Calculated properties

| Compound | Symmetry | Functional | Result | experiment |
|---|---|---|---|---|
| B1 MgTe | - | M06-SX | theoretical smallest direct gap 3.322 eV | MgTe (zincblende, F-43m): band gap = 3.4 eV (direct, low temperature) |
| Tl2SnPbTe3 | Cm | HSE | theoretical smallest direct gap 1.101 eV; hole mass (harmonic mean over directions) 0.172 m_e | - |